Calculated properties

Compound  Space group  System  Method  Remark  Result
Pt₂IrLa₃  C2/m  substitutional Fe on the Pt site (Fe_Pt) (site 1 of 2), 1 in 12  r2SCAN+rVV10  -  DOS within ~0.4 eV of EF 0.596 states/eV per atom; spin polarization near the Fermi level -1.30 %; total magnetization of the cell 1.954 Bohr magnetons; largest atomic spin magnetic moment 2.677 Bohr magnetons
MgHfO₃ (magnesium hafnate)  R-3  -  HSE06  -  formation energy per atom -3.25 eV/atom
BaAgNiF6  C2  -  PBEsol  -  net magnetic moment μ 0.11 Bohr magnetons per atom
Y₃SeS₂  P-3m1  neutral Y vacancy (V_Y) (next to 3 S and 3 Se), 24-atom cell  OFR2  -  DOS within ~0.4 eV of EF 0.384 states/eV per atom
Sc₂Y₃Sb₃  P6₃/mcm  -  r2SCAN  -  unit-cell parameter a 8.780 Å; unit-cell edge length c 6.129 Å
Ba2CaPd3Bi4  P-4m2  neutral Bi vacancy (site 3 of 3), 30-atom cell  r2SCAN  -  mean outward displacement of first-shell atoms from the defect site -0.052 Å; maximum change in position of a host atom 0.529 Å
Mg14NiSn  P-6m2  neutral Mg vacancy (next to 10 Mg and 2 Sn), 32-atom cell, from the pure elements  PBEsol  -  defect formation energy 0.83 eV
PdMoTiHf  P4mm  -  r2SCAN  -  DOS within ~0.4 eV of EF 0.667 states/eV per atom
Cd₄CsP₃  P4/mmm  neutral P vacancy (V_P) (4-fold site), 32-atom cell, from the pure elements  r2SCAN  doubtful  defect formation energy 1.65 eV
AuLaAs(11-20) surface  P3m1  8.8 Å film  HISS  -  WF 4.26 eV
Au5In2  C2/c  (100) surface, 13.1 Å film  PBEsol  -  WF 4.59 eV
Y₂CaTe₃  -  (010) surface slab, about 9 Å thick  HSE06  -  WF 2.63 eV
InKO₂  R-3m  substitutional Al on the In site (Al_In), 1 in 7  r2SCAN+D3(BJ)  -  calculated widest band gap in the vicinity of the Fermi level 3.041 eV; calculated energy gap between occupied and unoccupied states 3.041 eV
ordered CaBr₁.₅Cl₀.₅  Pm  substitutional Bi on the Ca site (Bi_Ca) (next to 5 Br and 1 Cl), 1 in 8  r2SCAN  -  substitution energy E_sub 6.08 eV
Al₂Rh₄FeAg  P4/mmm  -  MS1  -  DOS within ~0.4 eV of EF 0.493 states/eV per atom; spin polarization near the Fermi level -5.93 %; largest atomic spin magnetic moment 3.333 Bohr magnetons
SiBi3S6  Cmc21  Sb substituting for Si, 1 in 4  HSE06  -  DOS within ~0.4 eV of EF 0.067 states/eV per atom